DFT results

| Crystal | Space group | System | Theory | Remark | Result |
|---|---|---|---|---|---|
| Li₂SnO₃ | Cmmm, No. 65 | +1.2% uniaxial strain along [100] | PET-OMat-S (machine-learned potential) | - | strain energy per atom 0.979 meV/atom; uniaxial normal stress (compression negative) 2.395 GPa |
| SrRhGa | P4/nmm, No. 129 | +1.5% biaxial strain in the (001) plane | HISS | - | D(E) averaged from about 0.2 eV below to about 0.2 eV above E_F 0.131 states/eV per atom; strain energy per atom 4.705 meV/atom; average in-plane stress (tensile positive) 2.080 GPa |
| MgZnCdSeTe2 | C2 | - | DFT-PBEsol | doubtful | one-third of the trace of the high-frequency dielectric tensor 7.427; orientationally averaged refractive index in the long-wavelength limit 2.725 |
| La₄N₂S₂Se | C2/m, No. 12 | - | DFT (r2SCAN) | - | ΔE_f -2.17 eV/atom |
| LiZnPO₄ | I4̄, No. 82 | - | r2SCAN+D3(BJ)-ATM | doubtful: it includes the strain energy of another functional's geometry | ΔE_f -2.34 eV/atom |
| TiBiS2 | P-6m2 | - | DFT-PBEsol | - | volume per atom 21.0 Å3/atom |
| MgLaCuZn | F-43m | - | SevenNet-l3i5 (machine-learned potential) | - | Voigt–Reuss–Hill shear modulus 23.78 GPa; aggregate Young's modulus Y (VRH) 63.04 GPa; C11 86.77 GPa; C12 47.03 GPa; C44 26.81 GPa; Poisson's ratio from the Hill-averaged bulk and shear moduli 0.326 |
| SnGeSi₄ | I4̄m2, No. 119 | -2.25% biaxial strain in the (001) plane | PET-OMat-S (machine-learned potential) | - | volume per atom 22.5 Å3/atom |
| KCaAs | P4/nmm, No. 129 | - | TASK | - | theoretical direct gap E_g,dir 3.370 eV |
| MgZrIrIn | F4̄3m, No. 216 | - | hybrid DFT (HSE06) | - | electron band mass 0.92 mₑ |
| SnBiSe₃ | R3̄, No. 148 | - | optB88-vdW | doubtful: it includes the strain energy of another functional's geometry | ΔE_f -0.32 eV/atom |
| Hf2TiSSe5 | Cm | - | r2SCAN+D3(BJ)-ATM | - | theoretical energy gap 0.29 eV |
| Sc₂MoC₂ | C2/c, No. 15 | - | DFT-PBEsol | - | D(E) averaged from about 0.2 eV below to about 0.2 eV above E_F 0.534 states/eV per atom; Voigt–Reuss–Hill shear modulus 104.7 GPa; aggregate Young's modulus Y (VRH) 255.8 GPa; Poisson's ratio from the Hill-averaged bulk and shear moduli 0.222; polycrystalline longitudinal sound velocity 7.582 km/s; speed of sound (shear waves, polycrystal) 4.534 km/s |
| HfZr4Au | P4/mmm | - | hybrid DFT (HSE06) | - | volume per atom 22.1 Å3/atom |
| MgRh₂AgB | P4/mmm, No. 123 | - | AM05 | - | D(E) averaged from about 0.2 eV below to about 0.2 eV above E_F 0.173 states/eV per atom |
| ScKF₄ | P4/mmm, No. 123 | - | DFT (r2SCAN) | doubtful | electron band mass 3.47 mₑ |
| YAlI₄ | C2/m, No. 12 | - | rVV10 | - | volume per atom 40.5 Å3/atom |
| Mg₅Co | P4/mmm, No. 123 | - | DFT-PBEsol | - | (ρλ)_c 11.22 10⁻¹⁶ Ω m² |
| Fe₂CoNi₅ | P2/m, No. 10 | - | DFT-PBEsol | - | D(E) averaged from about 0.4 eV below to about 0.4 eV above E_F 0.926 states/eV per atom; spin polarization P close to the Fermi level -50.32 %; Voigt–Reuss–Hill shear modulus 109.5 GPa; aggregate Young's modulus Y (VRH) 282.7 GPa; highest phonon frequency at q = 0 for the cell used in the calculation 290.2 cm⁻¹; maximum atom-resolved spin moment 2.726 μ_B |
| Fe5Ni | P4/mmm | - | LDA+SOC | not the ground state | magnetization M 2.07 μB/atom |
| ordered Mg₀.₂₅Hg₀.₁₂₅Zn₀.₆₂₅Te | P3m1, No. 156 | - | DFT-PBEsol | - | reciprocal of the direction-averaged inverse hole effective mass 0.233 mₑ; Voigt–Reuss–Hill shear modulus 17.69 GPa; aggregate Young's modulus Y (VRH) 46.87 GPa; C11 69.81 GPa; C12 33.15 GPa |
| PdCu₇ | Fm3̄m, No. 225 | - | DFT-PBEsol | without LO-TO splitting | highest-frequency Γ mode without LO–TO splitting 278 cm⁻¹ |
| Ni₃Zn₃Ge | R3̄m, No. 166 | - | PET-OMat-S (machine-learned potential) | without LO-TO splitting | highest-frequency Γ mode without LO–TO splitting 280 cm⁻¹ |
| Mg2HfZr7Zn2 | I4mm | +1% uniaxial strain along [001] | hybrid DFT (HSE06) | - | volume per atom 21.9 Å3/atom |
| Cs₂LiCdF₆ | I4/mmm, No. 139 | - | DFT-PBEsol | - | bulk modulus B 39 GPa |
| KNa2VO4 | I-42m | at 7.5 GPa | hybrid DFT (HSE06) | - | cell parameter a 5.604 Å; lattice constant c 6.784 Å; mass per unit volume 3.118 g/cm3; ⟨d_NN⟩ 1.948 Å; shortest Na nearest-neighbour distance 2.195 Å; first-shell Na bond distance (max.) 2.195 Å |
| Sr₂RuHgO₆ | C2/m, No. 12 | - | hybrid DFT (HSE06) | - | magnetization M 0.20 μB/atom |
| ordered Cs₀.₂Na₀.₈Cl | Immm, No. 71 | - | DFT (r2SCAN) | doubtful | reciprocal of the direction-averaged inverse hole effective mass 1.073 mₑ |
| K₃ZnF₆ | P1̄, No. 2 | -1.5% biaxial strain in the (001) plane | DFT-PBEsol | - | volume per atom 16.2 Å3/atom |
| Na₂AgScCl₆ | R3̄, No. 148 | - | BEEF-vdW | - | reciprocal of the direction-averaged inverse hole effective mass 1.973 mₑ; Voigt–Reuss–Hill shear modulus 8.40 GPa; aggregate Young's modulus Y (VRH) 22.77 GPa; C11 35.08 GPa; C12 21.46 GPa; C13 19.32 GPa |
| MoPdNi₂Ge₂ | P4mm, No. 99 | - | SevenNet-0 (machine-learned potential) | - | lowest zone-centre optic mode frequency (negative when imaginary) 54.60 cm⁻¹ |
| Y₈Ru₂CoNi | P422, No. 89 | - | BLYP | - | ΔE_f -0.34 eV/atom |